First-principles data

r²SCAN predicts that TiAs2 (space group Pnnm, no. 58) has an electronic DOS at the Fermi energy of 0.18 per eV per atom.
r²SCAN predicts that Al5Ga3Ba2 (space group P-4m2, no. 115) has an electronic DOS at the Fermi energy of 0.22 per eV per atom.
r²SCAN predicts that AlZn5 (space group C2/m, no. 12) has an electronic DOS at the Fermi energy of 0.28 per eV per atom.
r²SCAN+rVV10 gives Bi2Sc3 (space group P4/m, no. 83) an electronic DOS at the Fermi energy of 0.72 per eV per atom.
r²SCAN gives AgCo2Sc3 (space group P4/mmm, no. 123) an electronic DOS at the Fermi energy of 0.41 per eV per atom.
r²SCAN gives Pd5YSi (space group P4/mmm, no. 123) an electronic DOS at the Fermi energy of 0.14 per eV per atom.
r²SCAN predicts that RhLaN3 (space group Cmmm, no. 65) has an electronic DOS at the Fermi energy of 0.19 per eV per atom.
r²SCAN gives Ti2V (space group Cmmm) an electronic DOS at the Fermi energy of 1.18 per eV per atom.
r²SCAN predicts that PdRhB (space group Fdd2, no. 43) has an electronic DOS at the Fermi energy of 0.42 per eV per atom.
r²SCAN gives Zn3Ir2MgSi2 (space group P3m1, no. 156) an electronic DOS at the Fermi energy of 0.16 per eV per atom.
r²SCAN gives Au2Al (space group Cmc21) an electronic DOS at the Fermi energy of 0.18 per eV per atom.
r²SCAN gives Ir3LuBa4O12 (space group R-3m, no. 166) an electronic DOS at the Fermi energy of 0.37 per eV per atom.
r²SCAN gives InMnPt2 (space group I4/mmm, no. 139) an electronic DOS at the Fermi energy of 0.30 per eV per atom.
r²SCAN gives Cu2CoLa3 (space group Pnma, no. 62) an electronic DOS at the Fermi energy of 0.87 per eV per atom.
r²SCAN gives Al3Cu (space group P4_2/n, no. 86) an electronic DOS at the Fermi energy of 0.31 per eV per atom.
r²SCAN predicts that Cu2RhNi (space group C2/m, no. 12) has an electronic DOS at the Fermi energy of 0.87 per eV per atom.